Simulation summary

## monoclinic HfO2, substitutional Cd on the Hf site, charge -1, spin 1/2, about C1 symmetry, nucleus: Hf with 7 O at 1.98 to 2.31 Å, 4.69 Å from the atom with the most spin
DD-PBE0 on HSE06 geometries results
remark: this charge is never the stable one; the isotropic part lacks core polarization
isotropic hyperfine coupling constant of ¹⁷⁷Hf: 8.65 MHz
¹⁷⁷Hf dipolar HFC A_dip (A∥ = A_iso + 2A_dip): 1.22 MHz